When Pb2Sn2Zn2Ba3 (Cm, #8) is calculated with PET-OMAD-S (machine-learned potential), the B_0 is 32 GPa.